DFT results

Task: estimate the CCSD(T)//PBE0-D3(BJ) result for the gas-phase reaction Zn(OMe)2 + HF → ZnF(OMe) + MeOH (remark: not checked against measurements).
Answer: ΔrH(298 K) -29.0 kJ mol⁻¹

Task: estimate the r2SCAN with HSE06 band edges result for an interstitial Ta atom in alpha-trisilicon tetranitride [P31c, trigonal] (remark: a lower state may be missing; spin-orbit coupling matters here, and is left out; less sure for a partly filled d or f shell; a charge may not be stable; an unsure finite-size correction; the carriers may be the host's own; the host's gap may be too narrow).
Answer: trap level E_t − E_v (+3/+4) 0.03 eV and trap depth E_c − E_t (+3/+4) 6.10 eV

Q: What does PBEsol on r2SCAN+rVV10 geometries give for a vacuum-separated ZrO2 (-111) slab containing 5 cation layers and constructed from the monoclinic structure (space group P21/c) (with 1 NH3 taken up on each face per 44 Å² cell) (remark: not checked against measurements; sensitive to the arrangement of H)?
A: The absolute difference in E_vac between the top and bottom surfaces is 0.00 eV.

Q: What does harmonic transition-state theory on optB88-vdW//rev-vdW-DF2 give for Ru(CH3)* + H* → Ru* + CH4* on Ru(0001) (remark: the same calculation in rev-vdW-DF2 missed its lab check on barriers; only an estimate, as no saddle converged)?
A: The log10(k_f/s⁻¹) at 200 °C, per site at unit coverages is 3.7, the log10(k_f/s⁻¹) at 300 °C, per site at unit coverages is 5.3, the log10(k_f/s⁻¹) at 400 °C, per site at unit coverages is 6.5 and the log10 k_b (s⁻¹ per site, unit coverages) at 300 °C is 7.3.

Q: What does RPBE//rev-vdW-DF2 give for the elementary step SiH3I* + * → SiH3* + I* on NiSi2(111) with Si termination?
A: The transition-state level on the energy profile, with the gas-phase reactant as zero is 0.65 eV.

Q: What does LAK on r2SCAN geometries give for an In atom (bonded to 6 O; 3.45 Å from the defect) at an O vacancy holding one H (charge -1; as H on metal; the missing O was bonded to 1 In, 1 Ga and 2 Zn; nearest metals In at 1.8 Å, Zn at 2.0 Å, Zn at 2.3 Å, Ga at 2.7 Å and Ga at 3.5 Å) in amorphous oxide with a metal composition of In:Ga:Zn = 2:1:1 (remark: such values missed their lab check, which had only other elements; a learned potential made the glass; it may ionize in a larger cell; metals trap two of the electrons, and in HSE06 such forms are almost never as stable as charge +1)?
A: The C_Q (e²qQ/h) of ¹¹⁵In is -138 MHz.

Task: estimate the r²SCAN result for an O atom (bonded to 1 Ga and 3 Zn at 1.93 to 2.01 Å) in amorphous InGaZnO4 of low density (5.53 g/cm³) (defect-free, quenched sample 5) (remark: such values missed their lab check; a learned potential made the glass).
Answer: ¹⁷O C_Q 2.22 MHz and quadrupolar asymmetry 0.39

Task: estimate the r²SCAN result for ZrB2 (zirconium boride) [P6/mmm, hexagonal] (AlB2-type structure, in shear on (0001) along [1-100], other stresses relaxed).
Answer: modulus of rigidity at low strain 257 GPa

Q: What does rev-vdW-DF2//r2SCAN+rVV10 give for C6H6 adsorbed on amorphous HfO2 surface bearing 6.7 OH groups per nm² (1.19 nm² cell) (remark: not checked against measurements; one patch of a glass that a learned potential made)?
A: The molecular E_ads, negative for exothermic adsorption is -0.59 eV.

Q: What does RPBE//rev-vdW-DF2 give for cyclo[CH(SiH2)CHCHCHCH] adsorbed on Si-terminated Mo3Si(110) (remark: the same calculation in rev-vdW-DF2 missed its lab check)?
A: The reaction energy to form it from the gases SiH4, CH4 and H2 is 6.15 eV.

Q: What does HSE give for a Hf-on-Ge substitution in Ge4Se3S [P-1, triclinic] (an ordered alloy, on the 2i site with 1 S + 2 Se neighbours at a mean 2.53 Å) (remark: a lower state may be missing; spin-orbit coupling matters here, and is left out; a less sure level; less sure for a partly filled d or f shell)?
A: The trap level E_t − E_v (+1/+2) is 0.77 eV, the trap depth E_c − E_t (+1/+2) is 0.69 eV, the trap level E_t − E_v (0/+1) is 1.02 eV and the trap depth E_c − E_t (0/+1) is 0.45 eV.

Task: estimate the rev-vdW-DF2 result for inward hydrogen diffusion at PtSi(011) (Si-terminated) (axes b < a < c, 1.3 H atoms/nm², from its most stable site up to 2.37 Å deep to that 2.37 to 4.73 Å deep) (remark: not checked against measurements; a host atom moved far off its site; a lower route may have been missed).
Answer: overall activation energy (no ZPE) 0.75 eV, ZPE correction to the activation energy 0 eV and ν_0(300 °C) 8.3e+12 s⁻¹